Crystal  Space group  Case  Theory  Remark  Calculated band gap [eV]
C34H30N4S2  P-1  at 4 GPa  revM06  doubtful  1.3